First-principles data

Compound, Case, Theory, Remark, Oxygen-17 quadrupolar coupling C_Q [MHz]
InGaZnO4 in the amorphous phase, "O atom (bonded to 2 In, 1 Ga and 1 Zn; 3.85 Å from the defect) at interstitial H (charge -1; as H on metal; nearest metals In at 1.9 Å, Zn at 2.1 Å, Ga at 2.1 Å, Zn at 2.3 Å and In at 3.1 Å)", LAK on r2SCAN geometries, such values missed their lab check; a learned potential made the glass; usually not the lowest form at this charge, -3.16